Calculated properties

Crystal, Case, Method, Remark, Barrier height above the first point on the reaction path [eV]
"Si(111), with one H on each top Si atom", "etch step (*Si)3SiH + Br(g) → (*Si)3Si• + HBr(g) (Br• taking H), 1.15 nm² cell", r2SCAN+rVV10, this method missed its lab check on barriers; a barrierless path may exist; semilocal DFT tends to lower or remove radicals' barriers; the saddle may be that of another motion, 0.00